formula, space group, system, experimental value, theory, result
MnThTe3, Cmcm, -, -, r²SCAN+rVV10, density 7.54 g/cm³; energy above competing phases -24 meV/atom; cohesive energy 4.58 eV/atom
BaMnSn, P4/nmm, -, -, r²SCAN, density 5.51 g/cm³; energy above competing phases 27 meV/atom; cohesive energy 3.38 eV/atom; states at Fermi level 0.08 per eV per atom
Ca2NpF8, I4/mmm, -, -, r²SCAN, density 4.74 g/cm³; energy above competing phases 29 meV/atom; cohesive energy 5.52 eV/atom
KPuO2(CO3), P63/mmc, -, -, r²SCAN, density 5.58 g/cm³; cohesive energy 5.69 eV/atom
Fe8As, I4/mmm, -, -, r²SCAN, density 7.91 g/cm³; energy above competing phases 35 meV/atom; cohesive energy 4.47 eV/atom; states at Fermi level 0.63 per eV per atom
ThIn, Cmcm, -, -, GGA-PBEsol, density 10.50 g/cm³; states at Fermi level 1.07 per eV per atom
LiCuNb2S4, Pmma, -, -, r²SCAN+rVV10, density 5.19 g/cm³; energy above competing phases 46 meV/atom; cohesive energy 5.16 eV/atom
ZrF3, Pm-3m, -, ZrF3 (phase not stated): density = 4.26 g/cm³, GGA-PBE, density 3.22 g/cm³; energy above competing phases 132 meV/atom; cohesive energy 5.76 eV/atom; states at Fermi level 0.48 per eV per atom
AgGaB4S8, P-4, -, -, r²SCAN, density 3.51 g/cm³; energy above competing phases 105 meV/atom; cohesive energy 4.27 eV/atom
La2Ir2In, Cmmm, -, -, r²SCAN, density 10.37 g/cm³; cohesive energy 5.62 eV/atom; states at Fermi level 0.78 per eV per atom
AgWF8, P2_1, -, -, r²SCAN+U, density 4.46 g/cm³; energy above competing phases 34 meV/atom
Rb2MgSbI, P4/nmm, no spin, -, optB86b-vdW, density 3.76 g/cm³